DFT-LDA run on polar orthorhombic (Pca21) ZrO2 with Te on 12.5% of the cation sites, stress-free, one quasi-random Zr28Te4O64 cell, uniform polarization reversal with the polar and spacer layers swapping roles (remark: not checked against measurements) finished: ferroelectric switching barrier = 74.4 meV per formula unit, E_reversed − E_initial (dopants fixed in place) = 6.9 meV per formula unit, Ps = ΔP/2 along the c axis = 47.2 μC/cm2
DFT (r2SCAN) run on wurtzite ZnO with Sc on 4.17% of the cation sites and compensating vacancies on 2.08% of the cation sites, stress-free, one quasi-random Zn45Sc2O48 cell, lowest unconstrained path found for polarization reversal in 48 formula units (remark: not checked against measurements) finished: ferroelectric switching barrier = 48.1 meV per formula unit
DFT (r2SCAN) run on wz-AlN with a cation-site Nd concentration of 25%, stress-free, one quasi-random Al36Nd12N48 cell, uniform polarization reversal through the layered hexagonal structure (remark: not checked against measurements) finished: ferroelectric switching barrier = 323.6 meV per formula unit, E_reversed − E_initial (dopants fixed in place) = 15.6 meV per formula unit, Ps = ΔP/2 along the c axis = 114.7 μC/cm2
DFT (PBEsol) run on polar o-Hf0.5Zr0.5O2 with 6.25% of the cations replaced by Gd and 1.56% of the O sites left vacant as compensation, (001) film at +3% biaxial strain, one quasi-random Hf15Zr15Gd2O63 cell, uniform polarization reversal with oxygen crossing the cation planes, through Pbcm (remark: not checked against measurements) finished: ferroelectric switching barrier = 155.3 meV per formula unit, E_reversed − E_initial (dopants fixed in place) = 5.5 meV per formula unit, Ps = ΔP/2 along the c axis = 71.4 μC/cm2
DFT-LDA run on wz-Al0.75Sc0.25N with a cation-site B concentration of 8.33%, (0001) film at -1% biaxial strain, one quasi-random Al32Sc12B4N48 cell, lowest unconstrained path found for polarization reversal in 48 formula units (remark: not checked against measurements) finished: ferroelectric switching barrier = 51.0 meV per formula unit
DFT-LDA run on wz-Al0.83Sc0.17N with a cation-site Ga concentration of 8.33%, stress-free, one quasi-random Al36Sc8Ga4N48 cell, lowest unconstrained path found for polarization reversal in 48 formula units (remark: not checked against measurements) finished: ferroelectric switching barrier = 78.1 meV per formula unit
DFT-LDA run on Ge-doped polar orthorhombic Hf0.5Zr0.5O2 (Pca2₁) with Ge on 6.25% of cation sites, (001) film at +1% biaxial strain, one quasi-random Hf15Zr15Ge2O64 cell, uniform polarization reversal through the tetragonal structure (remark: not checked against measurements; the tetragonal structure is distorted) finished: ferroelectric switching barrier = 34.0 meV per formula unit, E_reversed − E_initial (dopants fixed in place) = 8.7 meV per formula unit, Ps = ΔP/2 along the c axis = 45.5 μC/cm2
r²SCAN+rVV10 run on wz-Al0.67Sc0.33N with a cation-site B concentration of 2.08%, stress-free, one quasi-random Al31Sc16BN48 cell, uniform polarization reversal through the layered hexagonal structure (remark: not checked against measurements) finished: ferroelectric switching barrier = 95.3 meV per formula unit, E_reversed − E_initial (dopants fixed in place) = 5.0 meV per formula unit
DFT-LDA run on Mg and Hf co-doped wurtzite GaN (12.5% and 12.5% of cation sites, respectively), stress-free, one quasi-random Ga36Mg6Hf6N48 cell, uniform polarization reversal through the layered hexagonal structure (remark: not checked against measurements) finished: ferroelectric switching barrier = 266.8 meV per formula unit, E_reversed − E_initial (dopants fixed in place) = -2.7 meV per formula unit, Ps = ΔP/2 along the c axis = 125.3 μC/cm2
DFT (PBEsol) run on La–Ga co-doped polar o-phase ZrO2 (Pca2_1) with La on 3.12% and Ga on 3.12% of cation sites, compensated by vacancies on 1.56% of O sites, stress-free, one quasi-random Zr30LaGaO63 cell, uniform polarization reversal with the polar and spacer layers swapping roles (remark: not checked against measurements) finished: ferroelectric switching barrier = 31.0 meV per formula unit, E_reversed − E_initial (dopants fixed in place) = 16.3 meV per formula unit, Ps = ΔP/2 along the c axis = 47.9 μC/cm2
DFT (PBEsol) run on Ce-doped polar orthorhombic ZrO2 (Pca2₁) with Ce on 6.25% of cation sites, (001) film at 0% biaxial strain, one quasi-random Zr30Ce2O64 cell, uniform polarization reversal with the polar and spacer layers swapping roles (remark: not checked against measurements) finished: ferroelectric switching barrier = 32.4 meV per formula unit, E_reversed − E_initial (dopants fixed in place) = 0.0 meV per formula unit, Ps = ΔP/2 along the c axis = 51.3 μC/cm2
HSE06 on r²SCAN+rVV10 geometries run on polar o-HfO2 (Pca2_1) with a cation sublattice that is 12.5% Ta and 3.12% vacant, the vacancies compensating the Ta, stress-free, one quasi-random Hf27Ta4O64 cell, uniform polarization reversal with the polar and spacer layers swapping roles (remark: not checked against measurements; may be too low, as this method's own top may lie elsewhere) finished: ferroelectric switching barrier = 18.8 meV per formula unit